Rb2CdI3Cl (Immm) by r²SCAN => theoretical energy band gap 2.33 eV
Hg₃STeSe (Cc, #9) by PBEsol => theoretical energy band gap 0.00 eV
Cu$_{2}$YGaS$_{4}$ (I-4) by HSE06 => theoretical energy band gap 2.67 eV
Sc$_{3}$N$_{2}$ (P-3m1) by HSEsol+SOC => theoretical energy band gap 0.00 eV
La$_{4}$Rh$_{4}$PbSi$_{3}$ (I4mm), in the Y$_{4}$Rh$_{4}$PbSi$_{3}$ lattice by OFR2 => theoretical energy band gap 0.00 eV
SrPbC4N4S4 (C2), on the lattice of BaPbC4N4S4 by optB88-vdW => theoretical energy band gap 2.96 eV
Si (C2/m), uniaxial [100] strain of +2% by HSE06 => theoretical energy band gap 0.90 eV; vs experiment: unstrained Si (diamond structure, Fd-3m): band gap 1.12 eV
Ag$_{2}$GeO$_{3}$ (P2$_{1}$2$_{1}$2$_{1}$) by LDA => theoretical energy band gap 0.27 eV; vs experiment: Ag2GeO3 (phase not stated): band gap 1.8 eV
BaY3Al8 (P3m1) by LDA (VWN) => theoretical energy band gap 0.00 eV
TiTaGaC (P-3m1), -3% (0001) biaxial strain by HISS => theoretical energy band gap 0.00 eV
BaSr$_{2}$AlO (P4/mmm) by HSE06 => theoretical energy band gap 0.00 eV
MnIr3Al2 (P-3m1) by HISS => theoretical energy band gap 0.00 eV
Bi$_{6}$WO$_{12}$ (R-3), under +4.5% shear between [1-100] and [11-20] by r2SCAN+D3(BJ) => theoretical energy band gap 2.66 eV
K₂RbF₃ (Immm, #71) by HISS => theoretical energy band gap 8.22 eV
L12 Ni$_{3}$Pd (Pm-3m) by PBEsol+DMFT => theoretical energy band gap 0.00 eV
Pd$_{2}$LiCd$_{5}$ (Cmmm) by HSE06 (remark: doubtful: it relaxed to a cell whose proportions differ from the given one's by over 8%) => theoretical energy band gap 0.00 eV